Calculated properties

With DD-PBE0 on HSE06 geometries, we obtain for the point defect Cu_Si in quartz (silicon dioxide) (space group P3₂21, #154) (charge -2, spin 1/2, about C2 symmetry, nucleus: O with 1 Si at 1.55 Å and 1 Cu at 1.87 Å, 1.87 Å from the atom with the most spin, mean of 2 alike) a Fermi contact hyperfine coupling a_iso of ¹⁷O of -20.8 MHz, an axial component of the ¹⁷O hyperfine tensor, (A∥ − A_iso)/2 of -6.19 MHz, a ¹⁷O quadrupole coupling constant of -3.06 MHz and a ∫(ρ↑ − ρ↓) dV over the atom's Voronoi cell of 0.030 electrons.
With DD-PBE0 on HSE06 geometries, we obtain for the point defect Va_Hf in o-hafnia (space group Pca2₁, #29) (charge -1, spin 1/2, about C1 symmetry, nucleus: O with 4 Hf at 2.14 to 2.29 Å, 2.48 Å from the atom with the most spin) (remark: the state is in doubt; the electron may be partly the host's own) a Fermi contact hyperfine coupling a_iso of ¹⁷O of 0.17 MHz, an axial component of the ¹⁷O hyperfine tensor, (A∥ − A_iso)/2 of -4.29 MHz, a ¹⁷O quadrupole coupling constant of -1.24 MHz and a ∫(ρ↑ − ρ↓) dV over the atom's Voronoi cell of 0.022 electrons.
Calculations on the point defect N_O in sapphire (aluminum oxide) (charge 0, spin 1/2, about C2 symmetry, nucleus: O with 4 Al at 1.86 to 2.02 Å, 2.69 Å from the atom with the most spin, mean of 2 alike) with HSE06 yield a Fermi contact hyperfine coupling a_iso of ¹⁷O of -14.5 MHz, an axial component of the ¹⁷O hyperfine tensor, (A∥ − A_iso)/2 of -6.65 MHz, a ¹⁷O quadrupole coupling constant of 2.41 MHz, a η_Q of 0.54, a ∫(ρ↑ − ρ↓) dV over the atom's Voronoi cell of 0.038 electrons and a s-orbital spin population in the atom's PAW sphere of 0.002 electrons.
Calculations on the (Sn_Ga–Oᵢ) defect complex in InGaZnO₄ (IGZO) (space group P2/m, #10) (Ga and Zn ordered in rows, charge 0, spin 1/2, about C1 symmetry, nucleus: O with 2 Zn at 1.98 Å, 1 O at 2.14 Å, 1 Ga at 2.21 Å and 1 Sn at 2.21 Å, part of the defect, 2.14 Å from the atom with the most spin) with HSE06 (remark: this charge is never the stable one) yield a Fermi contact hyperfine coupling a_iso of ¹⁷O of -66.3 MHz, an axial component of the ¹⁷O hyperfine tensor, (A∥ − A_iso)/2 of -63.4 MHz, a ¹⁷O quadrupole coupling constant of -5.78 MHz, a η_Q of 0.68, a ∫(ρ↑ − ρ↓) dV over the atom's Voronoi cell of 0.388 electrons and a s-orbital spin population in the atom's PAW sphere of 0.011 electrons.
Calculations on the (Fᵢ–Hᵢ) defect complex in monoclinic zirconium dioxide (charge +1, spin 1/2, about C1 symmetry, nucleus: O with 1 F at 2.14 Å, 3 Zr at 2.19 to 2.23 Å and 1 O at 2.25 Å, with the most spin) with r²SCAN on HSE06 geometries (remark: in a test radical the isotropic part was over 25% off the all-electron value) yield a Fermi contact hyperfine coupling a_iso of ¹⁷O of -103 MHz and an axial component of the ¹⁷O hyperfine tensor, (A∥ − A_iso)/2 of -110 MHz.
Calculations on the point defect B_Ge in quartz-type germania (charge +1, spin 1, about C1 symmetry, nucleus: O with 1 B at 1.38 Å and 1 Ge at 1.76 Å, 2.38 Å from the atom with the most spin) with r²SCAN on HSE06 geometries (remark: a lower, rearranged state exists; in a test radical the isotropic part was over 25% off the all-electron value) yield a Fermi contact hyperfine coupling a_iso of ¹⁷O of -10.3 MHz and an axial component of the ¹⁷O hyperfine tensor, (A∥ − A_iso)/2 of 5.03 MHz.
With DD-PBE0 on HSE06 geometries, we obtain for the point defect Fe_Hf in ordered Hf₀.₅Zr₀.₅O₂ (space group Pc, #7) (polar orthorhombic phase, Hf and Zr in alternate (001) planes, charge +2, spin 2, about C1 symmetry, nucleus: O with 1 Fe at 1.79 Å, 1 Zr at 2.53 Å and 1 Hf at 2.78 Å, 1.79 Å from the atom with the most spin) (remark: a lower, rearranged state exists; the ground state is unsure) a Fermi contact hyperfine coupling a_iso of ¹⁷O of -15.1 MHz, an axial component of the ¹⁷O hyperfine tensor, (A∥ − A_iso)/2 of -22.9 MHz and a ∫(ρ↑ − ρ↓) dV over the atom's Voronoi cell of 0.767 electrons.
With DD-PBE0 on HSE06 geometries, we obtain for the point defect F_O in C-type yttria (charge 0, spin 1/2, about C1 symmetry, nucleus: O with 4 Y at 2.22 to 2.29 Å, 2.22 Å from the atom with the most spin) (remark: this charge is never the stable one) a Fermi contact hyperfine coupling a_iso of ¹⁷O of -13.1 MHz, an axial component of the ¹⁷O hyperfine tensor, (A∥ − A_iso)/2 of -2.98 MHz, a ¹⁷O quadrupole coupling constant of -0.97 MHz and a ∫(ρ↑ − ρ↓) dV over the atom's Voronoi cell of 0.058 electrons.